Simulation summary

Within r2SCAN on r2SCAN+rVV10 geometries, an O atom (bonded to C and Hf; accepting an H bond from O; one of 4 alike) of intact adsorbed Hf(OMe)4 on SiO<sub>2</sub>(101) (α-cristobalite, single SiOH: 4.9 nm⁻²) (surface coverage 0.61 nm⁻²) is found to have an atoms-in-molecules (AIM) charge on O in the ground state of -1.23 e, a Bader charge on core-ionised O, counting the hole's positive charge of -0.71 e, an increase in the adsorbate's Bader electron population with the core hole (an overestimate of the charge transfer) of 0.12 and an initial-state ΔBE(O 1s) range across like atoms (max − min) of 0.16 eV.

Within r2SCAN on r2SCAN+rVV10 geometries, a surface O atom (bonded to 3 Al, and to Hf of the adsorbate; 0.1 Å below the adsorbate-free surface's top heavy atom; one of 3 alike) beside intact adsorbed HfCl4 on clean α-Al<sub>2</sub>O<sub>3</sub>(0001) (surface coverage 0.73 nm⁻²) (remark: at best metastable, as a reacted form is lower) is found to have an atoms-in-molecules (AIM) charge on O in the ground state of -1.57 e, a Bader charge on core-ionised O, counting the hole's positive charge of -0.93 e and an initial-state ΔBE(O 1s) range across like atoms (max − min) of 0.34 eV.

Within r2SCAN on r2SCAN+rVV10 geometries, a surface O atom (bonded to 2 H and Hf; donating an H bond to O; 1.1 Å below the adsorbate-free surface's top heavy atom) beside intact adsorbed TaCl5 on a-HfO<sub>2</sub> with OH coverage of 6.7 nm⁻² (surface coverage 0.84 nm⁻²) (remark: one small patch, and a learned potential made the glass; a bond of the surface opens) is found to have an atoms-in-molecules (AIM) charge on O in the ground state of -1.31 e and a Bader charge on core-ionised O, counting the hole's positive charge of -0.86 e.